Simulation summary

When a neutral Ta vacancy in Au3TaSe4 [P-43m] (32-atom cell) is calculated with HSE06, the calculated largest gap near E$_{F}$ is 1.447 eV and the calculated E$_{LUMO}$ − E$_{HOMO}$ is 0.000 eV.
We ran PBEsol on Li substituting for Au in delta-AuSn [P63/mmc] (1 in 16) (remark: doubtful) and found that its electronic density of states near the Fermi level (within about 0.4 eV) is 0.323 states/eV per atom.
We ran optB88-vdW on GeRuTi [Pnma, #62] and found that its electronic density of states near the Fermi level (within about 0.4 eV) is 0.594 states/eV per atom.
We ran PBEsol on $\mathrm{Si_{Al}}$ (site 2 of 3) in Al$_{2}$S$_{3}$ [R$\bar{3}$, #148] (site fraction 1/16) (remark: doubtful: the moment doesn't fit the electron count, so bands are partly filled on this k-mesh) and found that its net spin magnetic moment per cell is 0.508 Bohr magnetons and its maximum site-projected spin moment is 0.123 Bohr magnetons.